* tetragonal tantalum hafnium vanadium nitride (Ta2HfVN4) (P4mm): r²SCAN calculated density 12.79 g/cm3, average distance from each atom to its closest neighbor 2.149 Å, cell length a 3.060 Å, lattice parameter c 8.979 Å, ⟨d⟩ from the Hf site to its 6 NNs 2.211 Å
* ScAgS2 (P3m1): r²SCAN calculated density 4.314 g/cm3, average distance from each atom to its closest neighbor 2.511 Å, cell length a 3.779 Å, lattice parameter c 6.752 Å, ⟨d⟩ from the Ag site to its 4 NNs 2.601 Å
* orthorhombic LiGaSSe (I212121): r²SCAN calculated density 3.611 g/cm3, average distance from each atom to its closest neighbor 2.360 Å, cell length a 5.657 Å, b 5.787 Å, lattice parameter c 10.54 Å, mean bond length at the Se site for 4-fold coordination 2.466 Å
* orthorhombic Sr2Y2CuAgSe6 (Amm2): HSE calculated density 5.486 g/cm3, average distance from each atom to its closest neighbor 2.688 Å, cell length a 10.66 Å, b 4.135 Å, lattice parameter c 13.71 Å, ⟨d⟩ from the Cu site to its 4 NNs 2.485 Å
* hexagonal lutetium monotelluride (LuTe) (P-6m2): r²SCAN calculated density 9.051 g/cm3, average distance from each atom to its closest neighbor 3.054 Å, cell length a 4.017 Å, lattice parameter c 3.973 Å, ⟨d⟩ from the Lu site to its 6 NNs 3.054 Å
* Sb2B3P4As (R3m): r²SCAN calculated density 4.284 g/cm3, average distance from each atom to its closest neighbor 2.156 Å, cell length a 3.421 Å, lattice parameter c 54.47 Å, ⟨d⟩ from the Sb site to its 4 NNs 2.740 Å
* hexagonal lanthanum ruthenium germanide (LaRuGe) (P63/mmc): r²SCAN calculated density 7.732 g/cm3, average distance from each atom to its closest neighbor 2.713 Å, cell length a 4.220 Å, lattice parameter c 8.705 Å, ⟨d⟩ from the Ru site to its 3 NNs 2.437 Å
* orthorhombic intermetallic SrAuZn2Ga (Imm2): r²SCAN calculated density 7.767 g/cm3, average distance from each atom to its closest neighbor 2.729 Å, cell length a 4.373 Å, b 4.387 Å, lattice parameter c 10.81 Å, ⟨d⟩ from the Au site to its 5 NNs 2.629 Å
* Ca2HfZrN4 (P2/m): HSE calculated density 6.439 g/cm3, average distance from each atom to its closest neighbor 2.300 Å, cell length a 5.697 Å, b 3.289 Å, lattice parameter c 5.901 Å, β angle of the conventional unit cell 108.8 °
* monoclinic NaHF (C2/m): GGA-PBEsol calculated density 1.924 g/cm3, average distance from each atom to its closest neighbor 1.764 Å, cell length a 4.537 Å, b 4.533 Å, β angle of the conventional unit cell 90.87 °, ⟨d⟩ from the Na site to its 5 NNs 2.280 Å
* InGa4AlSb6 (P3m1): r²SCAN calculated density 5.316 g/cm3, average distance from each atom to its closest neighbor 2.676 Å, cell length a 4.375 Å, lattice parameter c 21.69 Å, ⟨d⟩ from the Sb site to its 4 NNs 2.691 Å
* trigonal tantalum vanadium carbide (Ta5VC3) (P3m1): r²SCAN calculated density 13.71 g/cm3, average distance from each atom to its closest neighbor 2.158 Å, cell length a 3.082 Å, lattice parameter c 14.60 Å, ⟨d⟩ from the V site to its 3 NNs 2.077 Å